Task: estimate the PBEsol result for HfSnO4 (#51) ((100)-plane biaxial strain: -4.5%, cell clamped out of plane).
Answer: me* 0.76 m₀